DFT results

## CdSnSb2 (space group R3m)
PET-OMAD-S (machine-learned potential) results
formation energy per atom: 0.04 eV atom⁻¹

## InGaSSe (space group R3m), ultrathin sheet, 1L nanosheet
r²SCAN+D3(BJ) results
formation energy per atom: -0.65 eV atom⁻¹